Computed values

Within PBEsol ΔSCF on HSE06 geometries, a Si atom (bonded to 2 O at 1.64 Å and 2 Si at 2.43 to 2.44 Å; 0.8 Å into the Si from the interface) in a stack of (001)Si/SiO₂ structure (model no. 2) (remark: atoms' shifts narrowly missed their lab check; one small model of the interface; the frozen core made Si's shifts 12% too large in test molecules) is found to have a Si 2p chemical shift from the average binding energy in the bulk-like region of the elemental Si of 1.84 eV, a Si 2p BE shift due to initial-state effects, relative to the average BE inside the Si of 1.22 eV and a Si 2p final-state shift vs. the mean BE inside the Si layer of 0.62 eV.